Computed values

When lithium lead yttrium sulfide (LiPbYS<sub>3</sub>) [C2/m] is calculated with DFT-r2SCAN, the Pb 6s PDOS per atom integrated over occupied states is 1.9, the centre of gravity of the occupied Pb 6s states with respect to the top of the valence band is -6.86 eV, the Pb 6p PDOS per atom integrated over occupied states is 1.4, the Y 4d PDOS per atom integrated over occupied states is 1.8, the S 3p PDOS per atom integrated over occupied states is 4.9 and the centre of gravity of the occupied S 3p states with respect to the top of the valence band is -2.10 eV.

We ran DFT-r2SCAN on the La-Au-Al compound La<sub>2</sub>Au<sub>3</sub>Al [Fmmm] and found that its plasma frequency ω<sub>p</sub> is 3.75 eV, its root-mean-square Fermi velocity is 4.03 ×10⁵ m/s, its ρ<sub>0</sub> × λ is 15.8 ×10⁻¹⁶ Ω m², its ω<sub>p</sub>,min is 3.68 eV, its maximum plasma energy ħω_p is 3.78 eV and its product of bulk resistivity and mean free path (ρ<sub>0λ</sub>) along the optimal axis is 14.4 ×10⁻¹⁶ Ω m².